Calculated properties

DFT (LDA) run on GaAl3N4 (Cm, #8) finished: electron band mass = 0.30 m0
GLLB-SC run on Mg6P3Br2Cl (R32, #155) finished: electron band mass = 0.34 m0
DFT (PBEsol) run on HfGeSn4N8 (Pm) finished: electron band mass = 0.17 m0
DFT (PBEsol) run on Al2ScYN4 (Pmmm, #47) finished: electron band mass = 0.20 m0
DFT (PBEsol) run on Sn2SiGeO8 (P1) finished: electron band mass = 0.57 m0
DFT (r2SCAN) run on Al2In2SbPAs2 (Pm, #6) finished: electron band mass = 0.11 m0
DFT (r2SCAN) run on Ga3In3Se4Te2, 2D form finished: electron band mass = 0.20 m0
PBE+D3 run on GaIn3S4 (Pm, #6) finished: electron band mass = 0.16 m0
DFT (PBE) run on Al2Ga2Se5S (Cm, #8) finished: electron band mass = 0.20 m0
DFT (PBEsol) run on Mg2Sc2AlGaO8 (Pm) finished: electron band mass = 0.44 m0
DFT (PBE) run on Zr2SiGeO8 (Pmmm) finished: electron band mass = 0.38 m0
DFT (PBEsol) run on Li2NaRbO2 (Pmn2_1, #31) finished: electron band mass = 0.45 m0
revPBE run on In2GeSiO7 (Cm, #8) finished: electron band mass = 0.30 m0
rev-vdW-DF2 run on Ni2MnCl6 (C2/m, #12) (remark: doubtful) finished: electron band mass = 2.35 m0
DFT (PBE) run on Pb5SeTe4 (R-3m) (remark: doubtful) finished: electron band mass = 0.13 m0
LAK run on Pb2SrBaO6 (Imm2, #44) finished: electron band mass = 0.48 m0
WC run on GeSn4SiN8 (Pm, #6) finished: electron band mass = 0.17 m0
LAK run on RbKH2In2B2P4O18 (P1) finished: electron band mass = 0.55 m0
DFT (PBE) run on SnSiO4 (Pnc2, #30) finished: electron band mass = 0.28 m0
LDA (VWN) run on CdI2-type magnesium iodide, 2D form, 3 monolayers finished: electron band mass = 0.39 m0
DFT (PBE) run on Ti4Ca2SrBaO12 (I4/mmm, #139) finished: electron band mass = 0.58 m0
GLLB-SC run on MgPb4SnSe2S4 (Pm) (remark: doubtful) finished: electron band mass = 0.22 m0
PBE+D3(BJ) run on Sn4HfS10 (C2/m, #12) (remark: doubtful) finished: electron band mass = 0.66 m0
PBE+D3(BJ) run on Sb4S3Te3 (Cm, #8) finished: electron band mass = 0.29 m0
DFT (PBEsol) run on MgZnSnO4 (Imma) finished: electron band mass = 0.22 m0
DFT (LDA) run on AlGaSbAs (Pm, #6) (remark: doubtful: the gap is so narrow that the bands may be inverted) finished: electron band mass = 0.04 m0
LAK run on WTeMo2O12 (Cm, #8) finished: electron band mass = 0.59 m0
DFT (PBE) run on ZrTiSnSiO8 (I-4m2) (remark: doubtful) finished: electron band mass = 2.79 m0
DFT (r2SCAN) run on AlGa7Sb3As5 (Pm, #6) finished: electron band mass = 0.06 m0
optB88-vdW run on MoWSeTe3 (P2_1/m, #11) (remark: doubtful) finished: electron band mass = 0.59 m0
DFT (r2SCAN) run on ZnMg3Cd4Se3Te5 (Pm, #6) finished: electron band mass = 0.14 m0
DFT (r2SCAN) run on In4HgMgS8 (F-43m, #216) finished: electron band mass = 0.12 m0